Calculated properties

compound  space group  system  theory  result
(111)-oriented AuBa2Sr6 surface  Fm-3m  21.1 Å thick  r2SCAN meta-GGA  average nearest-neighbour interatomic distance 3.354 angstrom; separation of the film's two opposite outermost atomic planes 17.74 angstrom; minimum atomic pair distance r_min 3.055 angstrom
(10-10)-oriented Cu2Pt3 surface  P-3m1  9.4 Å thick  r2SCAN meta-GGA  average nearest-neighbour interatomic distance 2.565 angstrom; separation of the film's two opposite outermost atomic planes 8.456 angstrom; minimum atomic pair distance r_min 2.479 angstrom
(101)-oriented CaSc4Zn5 surface  P4/mmm  9.9 Å thick  r2SCAN meta-GGA  average nearest-neighbour interatomic distance 2.847 angstrom; separation of the film's two opposite outermost atomic planes 9.270 angstrom; minimum atomic pair distance r_min 2.754 angstrom
(11-20)-oriented AlN2Ta surface  P3m1  7.8 Å thick  GGA-PBEsol  average nearest-neighbour interatomic distance 1.891 angstrom; separation of the film's two opposite outermost atomic planes 6.240 angstrom; minimum atomic pair distance r_min 1.813 angstrom
(010)-oriented CdS surface  Pmmn  19.1 Å thick  HSE06 hybrid DFT  average nearest-neighbour interatomic distance 2.523 angstrom; separation of the film's two opposite outermost atomic planes 17.08 angstrom; minimum atomic pair distance r_min 2.467 angstrom
(110)-oriented AuIn2Pd surface  Fm-3m  4.7 Å thick  r2SCAN meta-GGA  average nearest-neighbour interatomic distance 2.881 angstrom; separation of the film's two opposite outermost atomic planes 2.505 angstrom; minimum atomic pair distance r_min 2.870 angstrom
BaPt2AsSb  P21/m  (010) surface, 9.3 Å film  r2SCAN meta-GGA  average nearest-neighbour interatomic distance 2.713 angstrom; minimum atomic pair distance r_min 2.440 angstrom
(010)-oriented Ba2FN2 surface  C2/c  4.1 Å thick  r2SCAN meta-GGA  average nearest-neighbour interatomic distance 2.051 angstrom; separation of the film's two opposite outermost atomic planes 2.792 angstrom; minimum atomic pair distance r_min 1.295 angstrom
(001)-oriented SbTeTi surface  Immm  12.9 Å thick  r2SCAN meta-GGA  average nearest-neighbour interatomic distance 2.867 angstrom; separation of the film's two opposite outermost atomic planes 11.99 angstrom; minimum atomic pair distance r_min 2.815 angstrom
(11-20)-oriented PdSbSr surface  P-6m2  9.1 Å thick  r2SCAN meta-GGA  average nearest-neighbour interatomic distance 2.807 angstrom; separation of the film's two opposite outermost atomic planes 7.276 angstrom; minimum atomic pair distance r_min 2.573 angstrom
(010)-oriented Cd4HgSeTe4 surface  Cm  9.1 Å thick  HSE06 hybrid DFT  average nearest-neighbour interatomic distance 2.721 angstrom; separation of the film's two opposite outermost atomic planes 7.460 angstrom; minimum atomic pair distance r_min 2.598 angstrom
AuCsTe  -  (001)-oriented film, thickness of about 14 Å, with substitution of the outermost Cs by Na  GGA-PBEsol  average nearest-neighbour interatomic distance 2.907 angstrom; out-of-plane distance between the outermost atoms 11.61 angstrom; nearest-neighbour separation between a substitutional atom and the host film 3.290 angstrom
(110)-oriented CaLa2PdPt2Sn3 surface  Amm2  7.9 Å thick  r2SCAN meta-GGA  average nearest-neighbour interatomic distance 2.786 angstrom; separation of the film's two opposite outermost atomic planes 7.280 angstrom; minimum atomic pair distance r_min 2.592 angstrom
(110)-oriented Pb4Se3Te surface  P4/mmm  6.2 Å thick  HSE06 hybrid DFT  average nearest-neighbour interatomic distance 2.833 angstrom; separation of the film's two opposite outermost atomic planes 3.529 angstrom; minimum atomic pair distance r_min 2.767 angstrom
PtTe  -  (101) film, about 14 Å thick, with S for the outermost Te  GGA-PBEsol  average nearest-neighbour interatomic distance 2.469 angstrom; out-of-plane distance between the outermost atoms 10.46 angstrom; nearest-neighbour separation between a substitutional atom and the host film 2.257 angstrom
(10-10)-oriented PbYbZn surface  P6_3mc  12.2 Å thick  r2SCAN meta-GGA  average nearest-neighbour interatomic distance 2.916 angstrom; separation of the film's two opposite outermost atomic planes 11.29 angstrom; minimum atomic pair distance r_min 2.814 angstrom
(010)-oriented Ag3Pt surface  C2/m  8.5 Å thick  r2SCAN meta-GGA  average nearest-neighbour interatomic distance 2.762 angstrom; separation of the film's two opposite outermost atomic planes 7.153 angstrom; minimum atomic pair distance r_min 2.648 angstrom
Ba2CuGe2O7  P-421m  (100) surface, 4.2 Å film  HSE06 hybrid DFT  average nearest-neighbour interatomic distance 1.910 angstrom; separation of the film's two opposite outermost atomic planes 2.657 angstrom; minimum atomic pair distance r_min 1.723 angstrom
(001)-oriented Sc2Y3 surface  C2/c  8.3 Å thick  r2SCAN meta-GGA  average nearest-neighbour interatomic distance 3.197 angstrom; separation of the film's two opposite outermost atomic planes 7.082 angstrom; minimum atomic pair distance r_min 3.033 angstrom
SrGaAlSe4  P4/nbm  (100) surface, 11.5 Å film  HSE06 hybrid DFT  average nearest-neighbour interatomic distance 2.518 angstrom; separation of the film's two opposite outermost atomic planes 10.49 angstrom; minimum atomic pair distance r_min 2.385 angstrom
BaMgCuAs2  I-4m2  (100) surface, 6.3 Å film  r2SCAN meta-GGA  average nearest-neighbour interatomic distance 2.625 angstrom; separation of the film's two opposite outermost atomic planes 4.903 angstrom; minimum atomic pair distance r_min 2.335 angstrom
(100)-oriented Fe2MnNi3 surface  P4/nmm  3.5 Å thick  GGA-PBEsol  average nearest-neighbour interatomic distance 2.405 angstrom; separation of the film's two opposite outermost atomic planes 2.489 angstrom; minimum atomic pair distance r_min 2.358 angstrom
(11-20)-oriented Cl6Mn2Pb surface  P-31m  12.9 Å thick  r2SCAN meta-GGA  average nearest-neighbour interatomic distance 2.514 angstrom; separation of the film's two opposite outermost atomic planes 12.13 angstrom; minimum atomic pair distance r_min 2.423 angstrom
(100)-oriented Au3Sb2Sn surface  I4/mmm  8.0 Å thick  r2SCAN meta-GGA  average nearest-neighbour interatomic distance 2.755 angstrom; separation of the film's two opposite outermost atomic planes 6.078 angstrom; minimum atomic pair distance r_min 2.726 angstrom
(10-10)-oriented Cu3Ni3Ti2 surface  R32  5.9 Å thick  r2SCAN meta-GGA  average nearest-neighbour interatomic distance 2.386 angstrom; separation of the film's two opposite outermost atomic planes 4.249 angstrom; minimum atomic pair distance r_min 2.298 angstrom
(11-20)-oriented C4MoNbTi2 surface  R-3m  7.7 Å thick  r2SCAN meta-GGA  average nearest-neighbour interatomic distance 2.091 angstrom; separation of the film's two opposite outermost atomic planes 6.173 angstrom; minimum atomic pair distance r_min 1.998 angstrom
Cr2PdTe6  P-31m  freestanding sheet, 2 monolayers  r2SCAN+rVV10  average nearest-neighbour interatomic distance 2.695 angstrom; out-of-plane distance between the outermost atoms 9.113 angstrom; average layer-to-layer distance 6.012 angstrom
InSbS3  C2/m  sheet, 1 layer  HSE06+D3  average nearest-neighbour interatomic distance 2.520 angstrom; out-of-plane distance between the outermost atoms 6.501 angstrom; lattice parameter a 3.969 angstrom; lattice parameter b 6.442 angstrom
Ba4Zn2In  R-3m  (10-11) surface, 14.6 Å film  r2SCAN meta-GGA  average nearest-neighbour interatomic distance 3.448 angstrom; separation of the film's two opposite outermost atomic planes 13.83 angstrom; minimum atomic pair distance r_min 3.283 angstrom
Zr2TiGa2  P4/mbm  (100) surface, 10.5 Å film  r2SCAN meta-GGA  average nearest-neighbour interatomic distance 2.677 angstrom; separation of the film's two opposite outermost atomic planes 9.155 angstrom; minimum atomic pair distance r_min 2.518 angstrom
(11-20)-oriented AsScTeY surface  R3m  8.0 Å thick  r2SCAN meta-GGA  average nearest-neighbour interatomic distance 2.706 angstrom; separation of the film's two opposite outermost atomic planes 6.556 angstrom; minimum atomic pair distance r_min 2.541 angstrom
(11-20)-oriented PdSnZr surface  P6_3/mmc  9.3 Å thick  r2SCAN meta-GGA  average nearest-neighbour interatomic distance 2.787 angstrom; separation of the film's two opposite outermost atomic planes 7.434 angstrom; minimum atomic pair distance r_min 2.632 angstrom